With DFT-LDA, we obtain for the neutral In vacancy (V(In)) in In₂ZnRh₂ (P4/mbm, tetragonal) (supercell size: 30 atoms) a DOS near EF (about ±0.4 eV) of 0.366 states/eV per atom. Calculations on I substituting for S in Ag2CuSbS4 (I-42m) (1 in 16) with DFT (PBEsol) yield a DOS near EF (about ±0.4 eV) of 0.368 states/eV per atom.